Computed values

At the r²SCAN level, Co₂Cs₄F₂S₃Se (Cm) shows an atomic volume of 22.7 Å^3/atom.
According to MS-PBEl, molybdenum-site niobium (site 2 of 2) in CMoTi (R3m) (1 in 8) (remark: doubtful: it includes the strain energy of another functional's geometry) has a substitutional energy of -0.33 eV.
At the HSE level, the (11-20) surface plane of C₂Hf₃N₂Zr (R3m) (4.8 Å film) shows a density of electronic states g(E) within roughly 0.2 eV on either side of the Fermi level of 0.217 states/eV per atom.
At the GGA-PBEsol level, the (100) surface plane of As₂Cr (C2/m) (3.8 Å film) shows an E_surf of 1.02 J/m2.
At the GGA-PBEsol level, the (110) surface of RhNi4 (I4/m) (11.9 Å film) shows a density of electronic states g(E) within roughly 0.2 eV on either side of the Fermi level of 1.600 states/eV per atom, a spin polarisation near the Fermi level of -49.86 % and a maximum atom-resolved spin moment of 0.817 μ_B.
At the OFR2 level, Au substituting for Ni (site 2 of 5) in TiNi12Sb3 (P4/mmm) (4.17% Au) shows a density of electronic states g(E) within roughly 0.4 eV on either side of the Fermi level of 0.731 states/eV per atom.
According to r²SCAN, Co substituting for Cu in CaCu2O2 (I41/amd) (25% Co) has a lattice parameter c of 9.115 angstrom, an average distance from the impurity site to the 2 nearest atoms of 1.832 angstrom and a lattice volume change on a per-atom basis of 5.682 %.
At the GGA-PBEsol level, the (110) surface plane of CuMgNiSc (F-43m) (6.6 Å film) shows an E_surf of 1.39 J/m2.